{"compound": "LaTc3B2", "space_group": "P6/mmm", "system": "(10-11) surface", "method": "GGA-PBE", "γ_surf [J m⁻²]": 1.78}
{"compound": "rhombohedral YAlF6", "space_group": "R-3, no. 148", "system": "(10-11) surface", "method": "r²SCAN+rVV10", "γ_surf [J m⁻²]": 1.09}
{"compound": "cubic MgPd2Tl", "space_group": "Fm-3m, no. 225", "system": "(331) surface", "method": "r²SCAN+rVV10", "γ_surf [J m⁻²]": 1.29}
{"compound": "trigonal zinc selenide", "space_group": "P-3m1, no. 164", "system": "(0001) surface", "observed": "ZnSe (F-43m): surface energy = 0.6 J/m² ((110) face, fracture energy, fracture experiments)", "method": "r²SCAN+rVV10", "γ_surf [J m⁻²]": 0.14}
{"compound": "famatinite Cu3SbS4", "space_group": "I-42m", "system": "(102) surface", "method": "r²SCAN", "γ_surf [J m⁻²]": 0.32}
{"compound": "B2 ScRh", "space_group": "Pm-3m", "system": "(110) surface", "method": "GGA-PBE", "γ_surf [J m⁻²]": 1.64}
{"compound": "monoclinic ordered Hf0.5Zr0.5O2", "space_group": "P2_1, no. 4", "system": "(101) surface", "method": "r²SCAN", "γ_surf [J m⁻²]": 1.69}
{"compound": "trigonal LuZr2Mo6", "space_group": "P-3m1, no. 164", "system": "(0001) surface", "method": "GGA-PBE", "γ_surf [J m⁻²]": 2.09}
{"compound": "orthorhombic TiNb2SnH2", "space_group": "Ama2, no. 40", "system": "(131) surface", "method": "r²SCAN+rVV10", "γ_surf [J m⁻²]": 1.91}
{"compound": "hexagonal Ba3NiGa", "space_group": "P-6m2, no. 187", "system": "(0001) surface, non-spin-polarized", "method": "r²SCAN+rVV10", "γ_surf [J m⁻²]": 0.35}
{"compound": "trigonal Li2Y2Cu2P3", "space_group": "P-3m1, no. 164", "system": "(0001) surface", "method": "r²SCAN", "γ_surf [J m⁻²]": 0.51}
{"compound": "monoclinic Li3TcO5", "space_group": "C2/m, no. 12", "system": "(001) surface, another termination", "method": "r²SCAN+rVV10", "γ_surf [J m⁻²]": 0.50}
{"compound": "orthorhombic Lu2YON2", "space_group": "Immm, no. 71", "system": "(010) surface", "method": "GGA-PBE", "γ_surf [J m⁻²]": 1.36}
{"compound": "rhombohedral WReB6", "space_group": "R3m, no. 160", "system": "(10-11) surface", "method": "r²SCAN", "γ_surf [J m⁻²]": 2.10}
{"compound": "trigonal CaThCu2Si2", "space_group": "P-3m1, no. 164", "system": "(01-12) surface", "method": "r²SCAN", "γ_surf [J m⁻²]": 1.17}
{"compound": "tetragonal Th5GeS4", "space_group": "I4/mmm, no. 139", "system": "(112) surface", "method": "GGA-PBE", "γ_surf [J m⁻²]": 0.95}
{"compound": "monoclinic LaAgC", "space_group": "C2/m, no. 12", "system": "(001) surface", "method": "r²SCAN+rVV10", "γ_surf [J m⁻²]": 0.70}
{"compound": "trigonal MgCd2I6", "space_group": "P-31m, no. 162", "system": "(10-11) surface", "method": "r²SCAN+rVV10", "γ_surf [J m⁻²]": 0.24}
{"compound": "magnesium aluminate spinel", "space_group": "Fd-3m, no. 227", "system": "(331) surface", "observed": "MgAl2O4 (spinel, Fd-3m): mean surface energy = 1.8 J/m² (surface enthalpy, derived indirectly, oxide melt solution calorimetry)", "method": "r²SCAN", "remark": "may be polar", "γ_surf [J m⁻²]": 2.23}
{"compound": "rhombohedral Ce2Ir5B2", "space_group": "R-3m, no. 166", "system": "(0001) surface, another termination", "method": "GGA-PBE", "γ_surf [J m⁻²]": 2.10}
{"compound": "hexagonal WB2P4", "space_group": "P6_3mc, no. 186", "system": "(10-11) surface", "method": "r²SCAN", "remark": "may be polar", "γ_surf [J m⁻²]": 2.18}
{"compound": "half-Heusler YNiBi", "system": "(100) surface, different cut, spin-unpolarized", "method": "r²SCAN+rVV10", "remark": "may be polar", "γ_surf [J m⁻²]": 1.42}
{"compound": "AcPtSb", "space_group": "F-43m", "system": "(110) surface", "method": "r²SCAN", "remark": "perhaps lowered by a distortion", "γ_surf [J m⁻²]": 0.71}
{"compound": "cubic SrPd", "space_group": "Pm-3m, no. 221", "system": "(211) surface", "method": "GGA-PBE", "γ_surf [J m⁻²]": 0.59}